{"formula": "Ca11 Fe2 N10", "sg": "Cm, No. 8", "xc": "HSE06", "theoretical direct band gap [eV]": 1.60}
{"formula": "MgCdSn2P4", "sg": "I-4", "xc": "the Bethe-Salpeter equation for an X-ray absorption spectrum (on r²SCAN's bands)", "BSE-calculated cross-section σ at the first peak of the phosphorus K-edge NEXAFS spectrum [Mb]": 0.25}
{"formula": "Ag1 K1 Sn3", "sg": "I4mm, No. 107", "xc": "r²SCAN", "formation energy from the elements [eV atom⁻¹]": -0.16}
{"formula": "Fe13 Ga3", "sg": "Amm2, No. 38", "xc": "r²SCAN+DMFT at 600 K with a fixed double counting, paramagnetic, with an assumed rate for phonons", "paramagnetic-state electrical resistivity at 600 K from dynamical mean-field theory [μΩ·cm]": 132, "DMFT thermopower in the paramagnetic state at 600 K [μV K⁻¹]": 3}
{"formula": "Ca1 Pt1 Zn2", "sg": "Cmcm, No. 63", "case": "spin-orbit: if heavy", "xc": "the Boltzmann equation for a metal (on r²SCAN's electron-phonon coupling, with PBEsol's spin-orbit correction)", "ρph(300 K) from r2SCAN with any SOC correction [μΩ·cm]": 39.60, "minimum over directions of the phonon-limited resistivity ρ at 300 K (r2SCAN, with SOC correction if any) [μΩ·cm]": 27.47, "r2SCAN electrical resistivity anisotropy ratio (max/min, including any SOC correction)": 3.28, "electron MFP at 300 K (r²SCAN, incl. SOC correction if any) [nm]": 4.8, "Drude scattering time τ at 300 K [fs]": 6.63, "r2SCAN resistivity of a square wire of width 8 nm at 300 K, including any spin-orbit correction [μΩ·cm]": 39.7}
{"formula": "Cu2 Ge1 Hg1 S3 Se1", "sg": "Cm, No. 8", "xc": "r²SCAN+rVV10", "net magnetic moment μ [μB/atom]": 0.00}
{"formula": "Nb2 O3", "sg": "C2/c, No. 15", "case": "(31-1)-oriented surface", "xc": "r²SCAN", "work function Φ [eV]": 4.05}
{"formula": "N2 Sc1 Ti2", "sg": "Immm, No. 71", "xc": "linear response in r²SCAN", "electron-phonon coupling parameter λel-ph": 0.52}